Calculated properties

Task: estimate the DFT-PBEsol result for Ba4Cu4P2SbAs (Imm2).
Answer: volumetric mass density 5.987 g/cc, average nearest-neighbor distance 2.736 Å, lattice parameter a 4.275 Å, b lattice parameter 18.54 Å, c 7.435 Å and avg. distance from As to its 3 NNs 2.404 Å

Task: estimate the DFT-HSE06 result for Na₂Li₂V₄Se₅S₃ (Cm, #8).
Answer: volumetric mass density 4.710 g/cc, average nearest-neighbor distance 2.487 Å, lattice parameter a 28.13 Å, b lattice parameter 3.341 Å, c 5.783 Å and conventional unit cell angle β 101.8 deg

Q: What does DFT-r2SCAN give for LaLuB₄C₄ (P4/m, #83)?
A: The volumetric mass density is 6.273 g/cc, the average nearest-neighbor distance is 1.769 Å, the lattice parameter a is 5.363 Å, the c is 3.729 Å, the avg. distance from Lu to its 16 NNs is 2.753 Å and the avg. distance from La to its 16 NNs is 2.783 Å.

Task: estimate the DFT-r2SCAN result for Hg2Zn8S2Te7Se (C2).
Answer: volumetric mass density 5.972 g/cc, average nearest-neighbor distance 2.548 Å, lattice parameter a 6.017 Å, b lattice parameter 30.15 Å, c 6.009 Å and conventional unit cell angle β 90.06 deg

Task: estimate the DFT-HSE06 result for Cu₂AlGaSe₂Te₂ (C2, #5).
Answer: volumetric mass density 5.252 g/cc, average nearest-neighbor distance 2.494 Å, lattice parameter a 8.337 Å, b lattice parameter 11.58 Å, c 5.877 Å and conventional unit cell angle β 134.8 deg

Q: What does DFT-PBEsol give for Cs₂Rb₄Au₆SbAs₃ (Pm, #6)?
A: The volumetric mass density is 7.213 g/cc, the average nearest-neighbor distance is 2.933 Å, the lattice parameter a is 7.909 Å, the b lattice parameter is 6.372 Å, the c is 10.16 Å and the conventional unit cell angle β is 106.2 deg.

Task: estimate the DFT-r2SCAN result for vacancy-ordered double perovskite rubidium hexachlorostannate.
Answer: volumetric mass density 3.162 g/cc, average nearest-neighbor distance 2.704 Å, lattice parameter a 10.18 Å and avg. NN distance (Cl) 2.448 Å
When it is measured, a = 10.12 Å (K2PtCl6 type (J11)).

Task: estimate the DFT-r2SCAN result for SnSO (P2₁3, #198).
Answer: volumetric mass density 5.876 g/cc, average nearest-neighbor distance 2.296 Å, lattice parameter a 5.734 Å, avg. distance from O to its 3 NNs 2.117 Å and avg. distance from S to its 3 NNs 2.665 Å
In the lab, SnSO (phase not stated) shows a density of 5.31 g/cm³ (experimental, not X-ray).

Task: estimate the DFT-r2SCAN result for Cu₄Cd₂Si₂Te₃Se₅ (Cm, #8).
Answer: volumetric mass density 5.472 g/cc, average nearest-neighbor distance 2.440 Å, lattice parameter a 11.65 Å, b lattice parameter 8.321 Å, c 8.220 Å and conventional unit cell angle β 90.37 deg

Task: estimate the DFT-HSE06 result for Ga₂AlInP₃As (Cm, #8).
Answer: volumetric mass density 4.195 g/cc, average nearest-neighbor distance 2.411 Å, lattice parameter a 7.940 Å, b lattice parameter 7.950 Å, c 5.633 Å and conventional unit cell angle β 90.11 deg

Task: estimate the DFT-r2SCAN result for Al8As3PSb4 (R-3m).
Answer: volumetric mass density 4.862 g/cc, average nearest-neighbor distance 2.664 Å, lattice parameter a 7.559 Å, c 19.85 Å, avg. distance from As to its 6 NNs 2.624 Å and avg. distance from P to its 6 NNs 2.573 Å

Task: estimate the DFT-r2SCAN result for Nb₅Co₆Pt (Immm, #71).
Answer: volumetric mass density 10.14 g/cc, average nearest-neighbor distance 2.519 Å, lattice parameter a 4.284 Å, b lattice parameter 6.227 Å, c 12.44 Å and avg. distance from Co to its 13 NNs 2.752 Å